Calculated properties

calcium gallium oxide (Ca2Ga2O5) in Ima2, on the lattice of Ca2In2O5 / HSE06+D3(BJ)-ATM / theoretical direct gap Eg,dir: 2.717 eV
TaW3Mo2N6 in P3m1, -0.8% biaxial strain in the (0001) plane / r2SCAN / cell parameter a: 2.856 Å / c-axis length: 17.35 Å / density ρ: 13.66 g cm⁻³ / avg. NN distance rNN: 2.176 Å / shortest center-to-vertex distance in the Mo coordination polyhedron: 2.201 Å / longest Mo–neighbour distance in the first coordination sphere: 2.237 Å